Computed values

crystal & symmetry & system & method & remark & result \\
\hline
FeCoNi$_{2}$B$_{2}$ (iron cobalt nickel boride) & Fmm2 & +2.4% uniaxial strain along [010], other dimensions held & PBEsol & - & average distance from each atom to its closest neighbor 2.117 Å; distance from cobalt to the closest atom in its first coordination shell 2.153 Å; maximum first-shell Co–neighbour separation r$_{max}$ 2.677 Å \\
ordered Ge$_{0.25}$Si$_{0.75}$O$_{2}$ & C2 & at 16 GPa & PBEsol & without LO-TO splitting & highest optical phonon frequency at Γ 1107 cm⁻¹ \\